DFT results

According to LAK on r²SCAN geometries, an In atom (bonded to 6 O; 3.55 Å from the defect) at interstitial H (charge -1; as a hydroxyl; nearest metals Zn at 2.5 Å, Zn at 2.5 Å, In at 2.6 Å, Ga at 2.7 Å and Ga at 2.9 Å) in reduced-density amorphous InGaZnO4 (ρ = 5.53 g cm⁻³) (remark: such values missed their lab check, which had only other elements; a learned potential made the glass; metals trap two of the electrons, and in HSE06 such forms are almost never as stable as charge +1) has a ¹¹⁵In quadrupole coupling C_Q (eQV_zz/h) of 223 MHz.